DFT results

Crystal  Symmetry  Functional  G0W0 Fermi surface complexity factor for electrons  Smallest principal electron effective mass (G₀W₀) [m_0]  m_e* (G0W0, heaviest direction) [m_0]  Assured n-type complexity factor calculated with G0W0  Assured DOS mass m_d* for electrons from G₀W₀ [m_0]
NbKS2  P-6m2  G₀W₀@r2SCAN  6.9  0.63  1.15  6.5  2.86
1T-platinum(IV) sulfide  -  G₀W₀@r2SCAN  6.5  0.37  0.45  6.4  1.35
PtSiS  P2_13  G₀W₀@r2SCAN  10.3  1.42  1.42  10.3  6.74